With r2SCAN with HSE06 band edges, we obtain for a beryllium monovacancy in BeNa2O4Si (space group No. 14) (growth conditions giving the lowest defect formation energy) an energy of defect formation with the Fermi level at the gap centre of 1.85 eV.